Calculations on CH2C(C)CHO on Ru(10-15) with rev-vdW-DF2 yield a d_min(C–Ru), adsorbate C to surface Ru of 2.01 angstrom, a d_min(O–Ru), adsorbate O to surface Ru of 2.12 angstrom, a longest intra-adsorbate C-C bond length of 1.47 angstrom, a C–H bond distance in the adsorbate of 1.10 angstrom and a C–O bond distance in the adsorbate of 1.31 angstrom.